Within r2SCAN, CsGeI3 (P4/mbm) is found to have a shortest interatomic distance involving Cs of 4.133 angstrom.